First-principles data

anatase TiO2, external pressure of 4.5 GPa
functional: GFN1-xTB (tight binding)
H − H(Fd-3m): -357.6 meV per atom